According to r2SCAN+rVV10, a free-standing (0001) film of 6 cation layers cut from wurtzite (P63mc) AlN (2×2 cell, with 4 × (Cl⁻ added on the positive face and H⁺ added on the negative face) per 33 Å² cell) (remark: not checked against measurements) has a mean bond length of Cl bound to 3 cations (at the polarization's positive face) of 2.48 Å, a mean Bader charge of Cl bound to 3 cations (at the polarization's positive face) of -0.79 e, a mean bond length of N bound to 4 cations (at the polarization's positive face) of 1.91 Å and a mean Bader charge of N bound to 4 cations (at the polarization's positive face) of -2.33 e.